Computed values

monoclinic AlInB2N4 [#8]
functional: r²SCAN
directionally averaged hole effective mass (harmonic mean): 0.974 m₀